DFT results

MACE-MPA-0 (machine-learned potential) gives Fe₂Pd₇ (space group P3̄1m) an isotropic shear modulus μ (Hill approximation) of 60.78 GPa, a modulus of elasticity (Hill average) of 162.0 GPa, an elastic constant C11 of 247.2 GPa, an elastic constant C12 of 118.1 GPa, an elastic constant C13 of 103.6 GPa and an elastic constant C33 of 310.8 GPa.
HSE06 gives CaCu₄In (space group F4̄3m) (at a pressure of 6 GPa) a calculated VBM–CBM gap of 0.00 eV.
rVV10 gives C₈H₁₂P₄ (space group P1̄) (at a pressure of 3 GPa) (remark: doubtful) an effective mass of electrons of 1.34 m_0.
r²SCAN+rVV10 gives C₆H₆O₇ (space group P2₁2₁2₁) (remark: doubtful) an effective mass of electrons of 6.00 m_0.
r2SCAN gives Li₂ZnTi₃O₈ (space group P2₁3) a volume of 10.4 A^3/atom.
TM predicts that Y₂Rh₅P₂ (space group P4/mmm) (remark: doubtful) has a mean density of states in a window of roughly ±0.2 eV centred on E_F of 0.479 states/eV per atom.
PET-OMAD-S (machine-learned potential) predicts that YZnSn₂ (space group P4/nmm) has a formation enthalpy of -0.53 eV per atom.
OFR2 predicts that VMn₂ (space group I4/mmm) has a formation enthalpy of -0.12 eV per atom.
PBEsol gives SrZnC₂O₆ (space group R3̄) a frequency of the lowest Γ-point optical mode (negative values denote imaginary frequencies) of 82.17 cm-1, a one-third of the trace of the high-frequency dielectric tensor of 3.055, an orientationally averaged refractive index in the long-wavelength limit of 1.748 and an extraordinary minus ordinary refractive index of -0.216.
TASK predicts that C10H8 (space group P21/c) (remark: doubtful) has an effective mass of electrons of 4.42 m_0.
PET-MAD-S 1.6 (machine-learned potential) gives cesium hexafluorostannate (Cs₂SnF₆) (space group Fm3̄m) a frequency of the lowest Γ-point optical mode (negative values denote imaginary frequencies) of 68.33 cm-1.
r²SCAN-L gives Sr2SnMg2Se5 (space group I4mm) a calculated VBM–CBM gap of 0.89 eV.